r2SCAN gives OsCa2O4 (Cmce, orthorhombic) a N(E) within ~0.4 eV of E_F of 0.251 states/eV per atom, a spin polarization P close to the Fermi level of -47.73 % and a largest local magnetic moment (spin contribution) of 1.501 μ_B. PBE+D3(BJ) gives Pt3TaSe8 (P2/m, monoclinic) (+1.2% biaxial strain in the (100) plane) (remark: doubtful: the average over energy may be far from the value at the Fermi level itself, and can even change the other way) a N(E) within ~0.4 eV of E_F of 0.372 states/eV per atom. rev-vdW-DF2 predicts that molybdenum ditelluride (P21/m, monoclinic) (+0.5% uniaxial strain along [010]) has a N(E) within ~0.4 eV of E_F of 0.384 states/eV per atom, a ΔE vs. the undeformed cell of 0.107 meV/atom and a longitudinal stress in uniaxial tension (+) or compression (−) of 0.417 GPa. PBEsol predicts that CoGe2 (Cmce) has a N(E) within ~0.4 eV of E_F of 0.409 states/eV per atom.